Computed values

[HSE] TlSnF3 (R3m): calculated minimum vertical gap between the valence and conduction bands = 3.43 eV
[r²SCAN] Lu4Hf3O12 (R3): calculated minimum vertical gap between the valence and conduction bands = 4.89 eV